Calculated properties

HSE06-D3(BJ)//r2SCAN+rVV10 predicts that the reaction GeH3SiH3(g) → GeH3* + SiH3* (dissociative adsorption) at two bonded surface atoms (bare Si and bare Si) on otherwise saturated H/Si(110) surface (lateral cell size 1.25 nm²) (remark: not checked against measurements) has an adsorption energy before reaction (negative if bound) of -0.70 eV and a reaction energy (from the separated reactants to the product) of -2.77 eV.

ωB97M-V//r2SCAN+rVV10 with a CCSD(T) cluster correction predicts that the reaction O-SiMe2(NMe2)* + iPrOH → O-SiMe2(OiPr)* + HNMe2 (co-reactant's ligand exchange; following O-H* + SiMe2(NMe2)2 → O-SiMe2(NMe2)* + HNMe2; the grafted Si is bonded to one O of the surface) on hydroxylated α-cristobalite SiO2(101) with 4.9 single silanols per nm² (lateral cell area of 1.63 nm²) (remark: not checked against measurements) has an adsorption energy before reaction (negative if bound) of -0.91 eV, a reaction energy (from the separated reactants to the separated products) of -0.45 eV, a reaction energy (from the separated reactants to the adsorbed products, before desorption) of -0.86 eV and a desorption energy of the gaseous product of 0.41 eV.